Calculations on the neutral N vacancy (VN) in Sc9Al3N2 in P-3m1, trigonal (28 atoms/cell) with r²SCAN+rVV10 yield a density of states within about 0.4 eV of the Fermi level of 0.851 states/eV per atom.